Simulation summary

crystal  symmetry  system  method  result
cubic Cu  Fm-3m  substitutional Mn on the Cu site at the (111) extrinsic stacking fault  r2SCAN  magnetic moment of Mn at the site nearest the fault plane 3.87 μ_B; μ(Mn) far from the fault 3.86 μ_B
cubic CdTe  F-43m  substitutional Mn solute on the Cd site at a coherent (111) twin boundary, ortho-twin, in the 0 charge state  r2SCAN  magnetic moment of Mn at the site nearest the fault plane 4.56 μ_B; μ(Mn) far from the fault 4.56 μ_B
cubic TiC  Fm-3m  vacancy-mediated Mn diffusion, C-site substitutional–vacancy pair, vacancy also on the C site  optB86b-vdW on r2SCAN geometries  Mn magnetic moment in the lowest-energy configuration 1.31 μ_B
TiSi2  Fddd  Mn on Ti's site  PBEsol on r2SCAN geometries  Mn magnetic moment 0.0 μ_B
RuAl  Pm-3m  Mn on Ru's site at the antiphase boundary on (112), with a shift of 1/2[11-1], after sliding sideways from the ideal structure  r2SCAN  magnetic moment of Mn at the site nearest the fault plane 3.30 μ_B; μ(Mn) far from the fault 3.38 μ_B
Ti2N  P42/mnm  Mn on Ti's site  optB86b-vdW on r2SCAN geometries  Mn magnetic moment 1.91 μ_B